Simulation summary

* gas-phase reaction RhBr3 → RhBr2 + Br: CCSD(T)//PBE0-D3(BJ) (remark: not checked against measurements; a ground state's spin is unsure; the program warned about an electronic state) bond dissociation enthalpy at 298 K 184.7 kJ/mol
* gas-phase reaction Fe(OAc)3 → Fe(OAc)2 + OAc: CCSD(T)//PBE0-D3(BJ) (remark: not checked against measurements; the program warned about an electronic state) bond dissociation enthalpy at 298 K 316.8 kJ/mol
* gas-phase reaction Cu(C5Me5) → Cu + C5Me5: CCSD(T)//PBE0-D3(BJ) (remark: not checked against measurements; the program warned about an electronic state) bond dissociation enthalpy at 298 K 225.5 kJ/mol